Calculated properties

Q: What does HSE06+BSE give for Ag1 Al1 S2 [R-3m, rhombohedral] (-2.4% uniaxial strain along [1-100])?
A: The refractive index at 589 nm including excitonic effects is 2.926.
In experiments on unstrained Ag1 Al1 S2 (chalcopyrite, I-42d), the refractive index is 2.3.

Task: estimate the PBEsol result for Ba1 O6 Sn1 W1 [P312, trigonal].
Answer: elastic stiffness constant C33 87.73 GPa, elastic stiffness constant C44 30.01 GPa, Voigt-Reuss-Hill Poisson ratio ν_VRH 0.324, speed of sound (longitudinal, polycrystalline) 4.592 km s⁻¹, transverse acoustic velocity v_T in polycrystalline form 2.342 km s⁻¹ and Θ_D (elastic) 312.7 K

Q: What does PBEsol give for LiIrS2 [P63/mmc]?
A: The calculated minimum vertical band gap is 0.809 eV.

Q: What does WC give for Ba1 Ga1 [C2/m, monoclinic]?
A: The average volume per atom is 36.4 A^3/atom.

Q: What does LDA give for ordered Cs0.5Rb0.5AgSe [P4mm, tetragonal]?
A: The E_f is -0.71 eV per atom.

Task: estimate the r²SCAN0 result for Pb5 S6 Sr1 [C2/m, monoclinic].
Answer: calculated minimum vertical band gap 2.354 eV

Task: estimate the r²SCAN+D3(BJ)-ATM result for Ta3 V2 [R-3m, rhombohedral].
Answer: calculated E_gap 0.00 eV

Q: What does SOGGA give for Cu1 Ga1 Ir1 Pd1 [F-43m, cubic] (-1% biaxial strain in the (001) plane) (remark: without LO-TO splitting)?
A: The top zone-centre optical mode is 229 1/cm.